r2SCAN+rVV10 gives the reaction Ti-O + CH3OH → Ti-OCH3 + H-O of one molecule with one Ti-O bond in TiO<sub>2</sub> glass (in the product, at one 1.93 Å Ti–O bond picked for a low product, with the attacked Ti bonded to 5 O, and the leaving O to 2 Ti at 155° to the bond) (remark: a learned potential made the glass; other bonds change too; the attacked bond doesn't fully break) a Bader charge on Ti at the site of attack of 2.34 e, a Bader charge on the leaving O atom of -1.27 e, a Bader charge of the oxygen from the molecule of -1.16 e and a Bader charge of the transferred hydrogen of 0.66 e.